Compound; Space group; Method; Result; measured
BaZr(BO3)2; R-3c, no. 167; r2SCAN with the gap of HSE06, with independent particles; "highest principal refractive index n_max (λ → ∞) 1.80; Wemple–DiDomenico oscillator energy 11.0 eV"; -
Mg2Al4Ge5O18; Cccm, no. 66; r2SCAN meta-GGA; formation enthalpy -2.47 eV atom⁻¹; -
orthorhombic GeSe; -; HSE06 with spin-orbit coupling; calculated energy gap 1.33 eV; band gap = 1.08 eV (indirect)
ZnIn2Te4; I-4; r2SCAN+rVV10; "ρ_calc 5.72 g/cm³; ΔE vs. competing phases -17 meV atom⁻¹; cohesive energy per atom 2.90 eV atom⁻¹"; density = 5.83 g/cm³ (defect chalcopyrite)
FeB2O4; P-1, no. 2; r2SCAN+U; "ρ_calc 4.14 g/cm³; ΔE vs. competing phases 17 meV atom⁻¹"; -
beta-Nb2N; P-31m; r2SCAN+rVV10; "middle principal plasma frequency normalised by the highest 0.79; solar-weighted absorptance of a planar surface 44 %; visible light transmittance of a film 10 nm thick 18 %; −ε′/ε″ (633 nm) 0.00; power reflection coefficient at 633 nm 56 %; polarised reflectance contrast ΔR at 633 nm 8 points"; -
B33 HfPt; -; r2SCAN meta-GGA; magnetization M 0.00 μB/atom; -
Ni8Ir3; C2/m, no. 12; r2SCAN meta-GGA; calculated energy gap 0.00 eV; -